DFT results

## ordered Zn<sub>0.5</sub>Cd<sub>0.5</sub>Te in P-4m2, tetragonal
LDA results
ω<sub>max</sub>(Γ) of the simulation cell: 183.5 cm^-1
ZnTe–CdTe mixing energy (F-43m endmembers as reference): 10.90 meV per atom

## Na<sub>2</sub>PdAs<sub>2</sub> in Cmcm, orthorhombic, (1 0 0) surface plane, film thickness 6.0 Å
PBE results
mean NN distance: 2.660 Å
distance between the top and bottom atomic planes of the slab: 3.401 Å
minimum nearest-neighbour distance: 2.443 Å

## Ge3N4 in I-43d
PBE0 results
calculated width of the largest electronic gap close to E<sub>F</sub>: 4.035 eV
calculated HOMO-LUMO gap: 4.035 eV

## theta-TaN in P-6m2, hexagonal, (11-20) surface plane, film thickness 4.4 Å
LDA results
remark: doubtful: it includes the strain energy of another functional's geometry
surface energy per unit area: 4.0 J/m²